First-principles data

crystal; space group; method; d_min(Ga–any atom) [Å]
monoclinic AlGaN2; Cm, monoclinic; GGA-PBEsol; 1.931